Calculated properties

Calculations on NaSc6RuI12(10-11) surface (space group R3, #146) with r2SCAN+rVV10 yield an internal bond length r of CO(ads) of 1.125 Å.
Calculations on Mg2PdF6(100) surface (space group P42/mnm, #136) with r²SCAN yield an internal bond length r of CO(ads) of 1.156 Å.